{"formula": "FeO12Pb4RuTa2", "sg": "I4/mmm", "xc": "GGA-PBEsol", "remark": "doubtful: the cell and its end members may not have kept one structure", "energy of mixing from Pb2FeTaO6 and Pb2RuTaO6 in the P4/mmm structure [meV/atom]": -18.43}